DFT results

When C diffusion in the Cu bulk is calculated with GGA-PBEsol (remark: the same calculation in r2SCAN missed its lab check), the ΔE_sub of C relative to the most stable C state there is 1.09 eV and the energy penalty for interstitial occupancy by C relative to its most stable state there is 0.00 eV.